DFT results

Crystal  Space group  System  expt.  Method  Remark  Valence band maximum below the vacuum level [eV]
(111)-oriented Bi3 Lu1 O6 surface  P2/c  -  -  r²SCAN  -  5.2
(01-12)-oriented Br6 Cl8 Sr1 W6 surface  R-3  -  -  r²SCAN  -  6.6
(0001)-oriented Bi2 Sn1 Te4 surface  R-3m  -  -  r2SCAN+rVV10  -  5.3
(11-20)-oriented F6 Ra1 Sn1 surface  R-3  -  -  r²SCAN  -  9.6
KSrP  P4/nmm  (001) surface  -  r2SCAN+rVV10  -  2.4
cadmoselite (CdSe)  -  (10-10) surface  CdSe (wurtzite, P63mc): ionisation energy 6.5 eV  r2SCAN+rVV10  -  6.0
Cs5Ta2Nb3O10F10  Pc  (010) surface  -  r²SCAN  -  4.2
(001)-oriented ordered Sn0.5Ge0.5Te surface  P21/m  -  -  r²SCAN  -  4.4
(110)-oriented Ge1 In2 Se1 surface  I-42d  -  -  r2SCAN+rVV10  -  5.0
Pd5P8S2  P21/c  (100) surface  -  r2SCAN+rVV10  -  5.6
Tm2SnS5  Imm2  (010) surface  -  r²SCAN  4f levels left out  6.9
BPH4  Amm2  (010) surface  -  r2SCAN+rVV10  -  6.3
pyrite-type SnO2  Pa-3  (111) surface  SnO2 (P42/mnm): ionisation energy 7.9 eV  r2SCAN+rVV10  -  8.1
(01-12)-oriented Hg3 Ir1 O6 surface  R-3  -  -  r²SCAN  -  6.1
Na2SbBr5  C2  (001) surface  -  r2SCAN+rVV10  -  6.4
(0001)-oriented Ge1 Sb1 Se3 surface  R-3  -  -  r2SCAN+rVV10  -  5.4
(110)-oriented O6 Sc2 Te1 surface  P42/mnm  -  -  r²SCAN  -  7.6
(510)-oriented ordered AlAs0.2P0.8 surface  Cmc21  -  -  r2SCAN+rVV10  -  5.8
(211)-oriented pyrochlore Lu2Mn2O7 surface  -  -  -  r2SCAN+U  -  5.6
Na2SnGeI3Br3  P21/m  (10-1) surface  -  r2SCAN+rVV10  -  6.1
(0001)-oriented Al2 Hg1 Se2 surface  R-3m  -  -  r2SCAN+rVV10  -  5.7
SnGe7B24  Cm  (010) surface  -  r²SCAN  -  4.9
(0001)-oriented Br1 K3 Mo2 O7 surface  P63/mmc  -  -  r2SCAN+rVV10  -  5.4
CsTaB2O6  Pmn21  (010) surface  -  r²SCAN  -  6.1
(110)-oriented Ca1 Ga2 O4 surface  Pna21  -  -  r²SCAN  -  6.1
(110)-oriented O1 Sn1 surface  P213  -  O1 Sn1 (P4/nmm): ionisation energy 4.65 eV (film, p-type, measured in air, photoelectron spectroscopy in air)  r2SCAN+rVV10  -  5.2
(01-12)-oriented Hf1 S3 Sr1 surface  R-3  -  -  r²SCAN  -  5.6
(100)-oriented cubic GeTe surface  Fm-3m  -  -  r2SCAN+rVV10  -  4.4
(001)-oriented La1 Rb1 S2 Se1 Tl2 surface  P21/m  -  -  r2SCAN+rVV10  -  4.9
(0001)-oriented Ge2 Hf1 N4 surface  P-3m1  -  -  r2SCAN+rVV10  -  6.6
(010)-oriented Al1 Cs1 Se2 surface  C2/c  -  -  r²SCAN  -  4.6
tellurite (TeO2)  -  (001) surface  -  r2SCAN+rVV10  -  6.1